First-principles data

Q: What does PBEsol+DMFT at 600 K, paramagnetic give for the cesium manganese chloride CsMnCl4 (No. 127) (double counting: following, kelvin: 600)?
A: The charge gap of the paramagnetic DMFT solution is 0.5 eV, the largest long-time local moment (z component, paramagnetic DMFT) is 4.1 Bohr magnetons and the largest unscreened (instantaneous) local moment along one axis within DMFT is 4.16 Bohr magnetons.

Q: What does r²SCAN give for MgNi2F6 (P42/mnm)?
A: The ΔH_f is -2.78 eV atom⁻¹.

Q: What does optB86b-vdW give for the rubidium gold iodide RbAuI4 (No. 14)?
A: The ρ is 5.44 g/cc and the E_hull (compound itself excluded from the hull) is 5 meV atom⁻¹.

Task: estimate the HSE result for the mercury hafnium selenide HgHfSe2 (No. 166).
Answer: calculated VBM–CBM gap 0.79 eV

Q: What does GGA-PBE give for the thulium palladium germanide TmPdGe (No. 62)?
A: The average volume per atom is 19.1 A^3/atom.

Task: estimate the r²SCAN result for the cesium nickel fluoride Cs2NiF4 (No. 139).
Answer: calculated VBM–CBM gap 3.11 eV

Q: What does HSE give for monoclinic diarsenic tritelluride?
A: The calculated VBM–CBM gap is 0.78 eV.
Measurements on it find a band gap of 1.0 eV (298 K).

Task: estimate the r2SCAN+U result for Cs3NiO2(O2)2 (No. 15).
Answer: ΔH_f -1.09 eV atom⁻¹

Task: estimate the r2SCAN+D4 result for (HClO)2(Cl2) (No. 14).
Answer: ΔH_f -0.35 eV atom⁻¹

Q: What does HSE give for the tin bromide SnBr3 (No. 148)?
A: The calculated VBM–CBM gap is 1.80 eV.

Q: What does GGA-PBE give for the chromium nickel boride CrNi2B3 (No. 63)?
A: The ρ is 6.81 g/cc, the E_hull (compound itself excluded from the hull) is 39 meV atom⁻¹, the atomisation energy per atom is 5.72 eV atom⁻¹ and the Fermi-level density of states is 0.32 per eV per atom.

Task: estimate the HSE result for chalcopyrite-type copper iron diselenide.
Answer: calculated direct gap E_g^dir 1.51 eV

Task: estimate the r²SCAN result for the Au-In-Bi compound Au2InBi2 (No. 186) (no spin).
Answer: average volume per atom 26.1 A^3/atom

Q: What does HSE give for cinnabar mercury(II) telluride (No. 152)?
A: The calculated direct gap E_g^dir is 1.27 eV.
Measurements on HgTe (zincblende, F-43m) find a band gap of 0.0 eV (298 K, zero-gap, direct).

Q: What does AFQMC on cohesion (with the RPA's size correction) give for spinel tritin tetranitride?
A: The AFQMC cohesive energy is 4.18 eV atom⁻¹ and the ratio of the correlation contribution to the total cohesive energy is 61 %.

Task: estimate the GGA-PBE result for SnRu2TeS2 (No. 7).
Answer: magnetic moment per atom 0.00 Bohr magnetons per atom

Task: estimate the HSE result for beryllium silicon nitride (No. 8).
Answer: calculated direct gap E_g^dir 6.14 eV, ρ 3.25 g/cc and E_hull (compound itself excluded from the hull) 41 meV atom⁻¹
In experiments on BeSiN2 (wurtzite, P63mc), the density is 3.24 g/cm³ (X-ray density).

Q: What does DD-r2SCANH give for aluminium metaphosphate (No. 155)?
A: The offset of the lowest direct gap above the band gap computed with DD-r²SCANH is 0.01 eV.

Q: What does PBE linear response, Monte Carlo give for the iron cobalt silicide FeCoSi (No. 164) (transition: Curie)?
A: The Curie point from linear-response theory is 790 K.

Task: estimate the GGA-PBE result for FeScSbO6 (P42nm).
Answer: ΔH_f -1.85 eV atom⁻¹

Task: estimate the r2SCANh result for the yttrium tungsten oxide YWO4 (No. 2).
Answer: average volume per atom 13.0 A^3/atom

Task: estimate the r²SCAN result for the sodium ruthenium oxide Na6Ru3O10 (No. 1).
Answer: maximum on-site magnetic moment 1.38 Bohr magnetons, spontaneous magnetization 0.00 T and ferromagnetic stabilization energy relative to the lowest competing magnetic order -40.5 meV per magnetic atom

Task: estimate the r²SCAN result for Co3BeAl2 (P-3m1).
Answer: average volume per atom 10.4 A^3/atom

Task: estimate the GGA-PBE result for the W-Ir compound W3Ir (No. 223).
Answer: ρ 19.55 g/cc, E_hull (compound itself excluded from the hull) 129 meV atom⁻¹, atomisation energy per atom 8.15 eV atom⁻¹ and Fermi-level density of states 0.95 per eV per atom